interstitial O defect in the near-interface region of an amorphous Al2O3/bixbyite In2O3(001) stack, 2.7 Å into the amorphous Al2O3 layer from interface #2, charge-+2 geometry bonded to 1 Al + 1 In + 1 O, charge--2 geometry bonded to 2 Al + 2 In / DFT-HSE06 (remark: one site in one model; a metastable level; its depth differs with its charge; this method missed its lab check) / +1/0 ionization level above the VBM of bixbyite In2O3 1.00 eV / transition level below conduction band of bixbyite In2O3 (+1/0) 1.60 eV / (+1/0) charge transition level above the a-Al2O3 VBM 0.65 eV / EC − Et (+1/0, a-Al2O3) 4.79 eV